Q: What does DFT-HSE06 give for BaAgCrTe₃ [P2₁/m] (collinear AFM, moments changing sign from one (010) plane to the next)?
A: The magnetic moment is 0.00 μB/atom.

Task: estimate the DFT (LDA) result for CrMo2O8 [P-3m1] (on the lattice of WMo2O8).
Answer: magnetic moment 0.18 μB/atom

Task: estimate the DFT-r2SCAN result for Pd8Ni3Pt [P1] (-0.8% uniaxial strain along [100]).
Answer: magnetic moment 0.49 μB/atom

Task: estimate the DFT-PBEsol result for CrS [P6₃/mmc] (remark: not the ground state).
Answer: magnetic moment 1.20 μB/atom